Calculated properties

Formula; Symmetry; Functional; Remark; net magnetization [μB/atom]
kotoite-type nickel orthoborate; -; r2SCAN; -; 0.00
Ag2HgSI2; Cmc21; r2SCAN; -; 0.00
orthorhombic Au₄Dy₃Si₄; Immm; r2SCAN; 4f moments left out; 0.00
PbB2O4; Pbcn; r2SCAN; -; 0.00